{"compound": "Ag(BF4)3", "space_group": "R3c", "method": "HSE06 hybrid DFT", "calculated VBM–CBM gap [eV]": 1.68}
{"compound": "Mg3AsN", "space_group": "R-3c", "method": "HSE06 hybrid DFT", "calculated VBM–CBM gap [eV]": 2.28}
{"compound": "Tl2AuSnI6", "space_group": "R3", "method": "r2SCAN+rVV10", "calculated VBM–CBM gap [eV]": 0.00}
{"compound": "KGdMnTe3", "space_group": "Cmcm", "method": "HSE06 hybrid DFT", "calculated VBM–CBM gap [eV]": 2.15}
{"compound": "KReO4", "space_group": "I41/a", "method": "GW (G₀W₀@r2SCAN)", "calculated VBM–CBM gap [eV]": 7.32}
{"compound": "VPtSi", "space_group": "Pnma", "method": "HSE06 hybrid DFT", "calculated VBM–CBM gap [eV]": 0.43}
{"compound": "K5CuSb2", "space_group": "R-3m", "method": "HSE06 hybrid DFT", "calculated VBM–CBM gap [eV]": 1.50}
{"compound": "Cs2SiSeS2", "space_group": "C2/m", "method": "HSE06 hybrid DFT", "calculated VBM–CBM gap [eV]": 3.72}
{"compound": "Cu3Co(OH)6Cl2", "space_group": "P2_1", "method": "HSE06 hybrid DFT", "calculated VBM–CBM gap [eV]": 3.53}
{"compound": "YGaO3", "space_group": "C2/c", "method": "HSE06 hybrid DFT", "calculated VBM–CBM gap [eV]": 5.10}
{"compound": "Al4(P2S6)3", "space_group": "C2", "method": "HSE06 hybrid DFT", "calculated VBM–CBM gap [eV]": 3.21}
{"compound": "C16H28CuN2O10S4", "space_group": "P-1", "method": "HSE06 hybrid DFT", "calculated VBM–CBM gap [eV]": 1.59}
{"compound": "Cs2EuP2O7", "space_group": "C2/c", "method": "r2SCAN meta-GGA", "calculated VBM–CBM gap [eV]": 0.79}
{"compound": "Hf2N", "space_group": "R-3m", "method": "HSE06 hybrid DFT", "calculated VBM–CBM gap [eV]": 0.00}
{"compound": "TbBiI6", "space_group": "C2", "method": "HSE06 hybrid DFT", "remark": "4f levels left out", "calculated VBM–CBM gap [eV]": 3.49}
{"compound": "Tl2TmInBr6", "space_group": "R3", "method": "HSE06 hybrid DFT", "remark": "4f levels left out", "calculated VBM–CBM gap [eV]": 3.33}